{"formula": "single Ru adatom on 1 ML pseudomorphic Co/Cu(111)", "xc": "GGA-PBEsol", "remark": "not checked against measurements; the added element's arrangement is assumed", "hopping diffusion barrier in the easiest direction [eV]": 0.085}